compound & symmetry & functional & remark & max. atomic moment [μ_B] & spontaneous magnetization [T] & ferromagnetic stabilization energy relative to the lowest competing magnetic order [meV per magnetic atom] \\
\hline
Li5Ni2Co3O10 & P-1 & r2SCAN meta-GGA & the magnetic order is undecided & 0.91 & 0.00 & -1 \\